At the r2SCAN meta-GGA level, GeB4O7 (space group Pmn21, #31) shows a largest longitudinal e of 1.05 C/m², a largest longitudinal d of 4.1 pC/N, a largest shear d of 7.9 pC/N, a size of hydrostatic d of 4.0 pC/N, a largest longitudinal g of 40.4 mV m/N and a largest thickness coupling k2 of 3.8 %.